Simulation summary

Y2MgCu3 (P-3m1) by DFT-r2SCAN → mean Bader charge (Y) 1.53 e, mean Bader charge (Mg) 1.48 e, mean Bader charge (Cu) -1.51 e
Ba8PtN2 (C2/m) by r2SCAN+rVV10 → mean Bader charge (Ba) 0.68 e, mean Bader charge (Pt) -1.70 e, mean Bader charge (N) -1.86 e
C22H16N2O12 (P-1, no. 2) by r2SCAN+rVV10 → mean Bader charge (C) 0.56 e, mean Bader charge (H) 0.33 e, mean Bader charge (O) -1.25 e, mean Bader charge (N) -1.36 e
SrY2Ag3 (P4/mmm, no. 123) by DFT-r2SCAN → mean Bader charge (Sr) 1.26 e, mean Bader charge (Y) 1.60 e, mean Bader charge (Ag) -1.49 e
BaPt2Sn (Pmmn) by DFT-r2SCAN → mean Bader charge (Ba) 1.35 e, mean Bader charge (Pt) -0.95 e, mean Bader charge (Sn) 0.54 e
CsCaGaS3 (Cmcm, no. 63) by r2SCAN+rVV10 → mean Bader charge (Cs) 0.83 e, mean Bader charge (Ca) 1.51 e, mean Bader charge (Ga) 1.22 e, mean Bader charge (S) -1.19 e
Nb4Ni2N (Fd-3m, no. 227) by DFT-r2SCAN → mean Bader charge (Nb) 0.91 e, mean Bader charge (Ni) -0.93 e, mean Bader charge (N) -1.81 e
GeOF2 (P21) by r2SCAN+rVV10 → mean Bader charge (Ge) 2.65 e, mean Bader charge (O) -1.24 e, mean Bader charge (F) -0.70 e
RbCaMnCl5 (C2/c, no. 15) by r2SCAN+U+rVV10 → mean Bader charge (Rb) 0.88 e, mean Bader charge (Ca) 1.60 e, mean Bader charge (Mn) 1.42 e, mean Bader charge (Cl) -0.78 e
RbGaCl3 (P21/c, no. 14) by r2SCAN+rVV10 → mean Bader charge (Rb) 0.88 e, mean Bader charge (Ga) 1.12 e, mean Bader charge (Cl) -0.67 e
CaLaMg4Ir2 (Amm2, no. 38) by DFT-r2SCAN → mean Bader charge (Ca) 1.31 e, mean Bader charge (La) 1.22 e, mean Bader charge (Mg) 1.18 e, mean Bader charge (Ir) -3.62 e
La8Sn5Bi (I-4, no. 82) by DFT-r2SCAN → mean Bader charge (La) 1.36 e, mean Bader charge (Sn) -1.85 e, mean Bader charge (Bi) -1.64 e
Ca2Pd3CuAs4 (P-4m2, no. 115) by DFT-r2SCAN → mean Bader charge (Ca) 1.46 e, mean Bader charge (Pd) -0.48 e, mean Bader charge (Cu) 0.14 e, mean Bader charge (As) -0.41 e
Y2RhAuGa4 (Amm2) by DFT-r2SCAN → mean Bader charge (Y) 1.69 e, mean Bader charge (Rh) -1.28 e, mean Bader charge (Au) -1.46 e, mean Bader charge (Ga) -0.16 e
ScPdAg (Cmcm, no. 63) by DFT-r2SCAN → mean Bader charge (Sc) 1.59 e, mean Bader charge (Pd) -0.79 e, mean Bader charge (Ag) -0.81 e
Ta3Rh2Pt3 (Immm, no. 71) by DFT-r2SCAN → mean Bader charge (Ta) 1.39 e, mean Bader charge (Rh) -0.51 e, mean Bader charge (Pt) -1.05 e